DFT results

We ran r2SCAN+rVV10 on BaVNiSb2 (I-4m2) and found that its N(E) within ~0.4 eV of EF is 0.572 states/eV per atom, its spin polarization near EF is 23.35 % and its maximum local spin moment is 2.018 μB.
When the Mg-Cd-Zn-Sn compound Mg3Cd3Zn4Sn2 (I4/mmm) is calculated with WC, the N(E) within ~0.4 eV of EF is 0.329 states/eV per atom.
When the Pt-Cd-Ag compound Pt6CdAg3 (Pm) is calculated with HSE06, the N(E) within ~0.4 eV of EF is 0.448 states/eV per atom and the alloy formation enthalpy from the R-3m parent compounds Pt3Ag2 and Pt3Cd2 is -16.63 meV atom⁻¹.
We ran optPBE-vdW on La2YCl3 (lanthanum yttrium chloride) (C2/m) and found that its N(E) within ~0.4 eV of EF is 0.824 states/eV per atom and its highest Γ-point phonon frequency of the simulation cell is 249.3 cm-1.